Computed values

r2SCAN meta-GGA gives monoclinic NiRuGe₂(100) surface (space group P2₁) (d_slab = 9.5 Å) a density of states within about 0.2 eV of the Fermi level of 0.510 states/eV per atom. DFT (PBEsol) predicts that orthorhombic MoTiSi₂ (space group Imm2) has a density of states within about 0.2 eV of the Fermi level of 0.416 states/eV per atom and a mean Fermi velocity of 4.642 10⁵ m/s. r2SCAN meta-GGA predicts that the (001) surface of Nb2VSi6 (space group C222) (13.0 Å film) has a density of states within about 0.2 eV of the Fermi level of 0.649 states/eV per atom. r2SCAN meta-GGA predicts that tetragonal AlCo₂Ta(110) surface (space group P4/mmm) (d_slab = 5.9 Å) has a density of states within about 0.2 eV of the Fermi level of 0.747 states/eV per atom. RPBE predicts that rhombohedral VScC₂(112̄0) surface (space group R3̄m) (d_slab = 4.6 Å) has a density of states within about 0.2 eV of the Fermi level of 0.576 states/eV per atom. DFT (PBE) predicts that BaYAs (space group I4/mmm) has a density of states within about 0.2 eV of the Fermi level of 1.035 states/eV per atom. r2SCAN meta-GGA gives the (010) surface of PdAuSn8 (space group C222) (17.7 Å film) a density of states within about 0.2 eV of the Fermi level of 0.424 states/eV per atom. r2SCAN meta-GGA predicts that trigonal V₂N₃(101̄0) surface (space group P3̄m1) (d_slab = 7.2 Å) has a density of states within about 0.2 eV of the Fermi level of 0.326 states/eV per atom. DFT-LDA gives trigonal NbTa₂C₃(101̄0) surface (space group P3̄m1) (d_slab = 8.2 Å) a density of states within about 0.2 eV of the Fermi level of 0.381 states/eV per atom. rev-vdW-DF2 gives a 2D sheet of monoclinic MoCr₂S₆ (space group C2/m) (1L nanosheet) a density of states within about 0.2 eV of the Fermi level of 0.597 states/eV per atom, a spin polarisation near the Fermi level of 49.25 % and a largest spin moment on one atom of 0.671 μB. DFT (PBE) predicts that rhombohedral AgCo(112̄0) surface (space group R3̄m) (d_slab = 5.4 Å) has a density of states within about 0.2 eV of the Fermi level of 1.250 states/eV per atom, a spin polarisation near the Fermi level of -72.03 % and a largest spin moment on one atom of 1.891 μB. r2SCAN meta-GGA gives TiW3Al2C2 (space group P3m1) a density of states within about 0.2 eV of the Fermi level of 0.395 states/eV per atom. PW91 gives the (110) surface of B2 ScAg (space group Pm-3m) (12.2 Å film) a density of states within about 0.2 eV of the Fermi level of 1.042 states/eV per atom. DFT (PBE) gives Li2ScAg2 (space group C2/m) a density of states within about 0.2 eV of the Fermi level of 0.457 states/eV per atom. DFT-LDA predicts that orthorhombic CuSrBaO₃ (space group Imm2) has a density of states within about 0.2 eV of the Fermi level of 0.118 states/eV per atom. DFT-LDA predicts that NiAs-type NiS(101̄0) surface (d_slab = 8.8 Å) has a density of states within about 0.2 eV of the Fermi level of 0.702 states/eV per atom. DFT (PBEsol) gives orthorhombic FeTaP(001) surface (space group Pnma) (d_slab = 3.4 Å) (remark: doubtful) a density of states within about 0.2 eV of the Fermi level of 1.212 states/eV per atom. PBE+D3(BJ) gives a 2D sheet of monoclinic SnNbS₄ (space group C2/m) (1L nanosheet) a density of states within about 0.2 eV of the Fermi level of 0.463 states/eV per atom. r2SCAN+D3(BJ) gives a film with its surfaces parallel to the (001) planes of Ag₂Mg (thickness ≈ 10 Å, indexed as {0001} in the underlying hexagonal cell, Sn substituted for the outermost Ag) a density of states within about 0.2 eV of the Fermi level of 0.326 states/eV per atom. r2SCAN meta-GGA predicts that hexagonal Cd₃Sc(0001) surface (space group P6₃/mmc) (d_slab = 9.6 Å) (remark: doubtful) has a density of states within about 0.2 eV of the Fermi level of 0.605 states/eV per atom. optB86b-vdW predicts that orthorhombic MoTi(100) surface (space group Cmmm) (d_slab = 7.9 Å) has a density of states within about 0.2 eV of the Fermi level of 1.304 states/eV per atom. DFT (PBEsol) predicts that cubic VN(110) surface (space group F4̄3m) (d_slab = 10.8 Å) has a density of states within about 0.2 eV of the Fermi level of 0.795 states/eV per atom. r2SCAN meta-GGA predicts that monoclinic Zr₄CN₃(010) surface (space group C2/m) (d_slab = 8.1 Å) has a density of states within about 0.2 eV of the Fermi level of 0.395 states/eV per atom. DFT-LDA gives tetragonal TlAuSe₂(100) surface (space group I4̄m2) (d_slab = 9.2 Å) a density of states within about 0.2 eV of the Fermi level of 0.405 states/eV per atom.